Crystal  System  Theory  Remark  Activation barrier (from the adsorbed state) [eV]  Transition-state energy (relative to the separated reactants) [eV]  Reverse barrier (from the adsorbed products) [eV]  Overall barrier (largest rise from any state to a later one, desorption included) [eV]
Cl-covered Ge(111)  reaction SiH4(g) + Cl* → H* + SiH3Cl(g) (exchange with a surface group; the two bonds swap partners) at a surface Ge atom, 1.25 nm² cell  HSE06-D3(BJ)//r2SCAN+rVV10 with a ωB97M-V cluster correction  not checked against measurements  1.97  1.81  2.34  1.97